Computed values

[r2SCAN+rVV10] polar o-ZrO2 with 6.25% of the cations replaced by Si, Zr30Si2O64 SQS supercell, one configuration, matched to the polar phase's (001) plane at +1% biaxial strain, own lowest-energy orientation (remark: the best-oriented polar phase is strongly distorted): mean Bader charge of Si = 3.30 e, mean Bader charge of Zr = 2.69 e, mean Bader charge of O = -1.36 e